Computed values

Within r2SCAN ΔSCF, an O atom (neighbours Ga at 1.84 Å (which has 5 O), In at 2.09 Å (5 O), In at 2.13 Å (6 O); 2.51 Å from the defect) at interstitial H (charge -1; as H on metal; nearest metals Ga at 1.8 Å, In at 2.0 Å, Ga at 2.9 Å, In at 2.9 Å and In at 3.0 Å) in amorphous InGaZnO4 (remark: not checked against measurements; a learned potential made the glass; usually not the lowest form at this charge; without the cell's charged background, about 0.2 eV higher per unit of positive charge) is found to have an oxygen 1s core-level binding energy minus its mean value in the film without defects of -0.54 eV.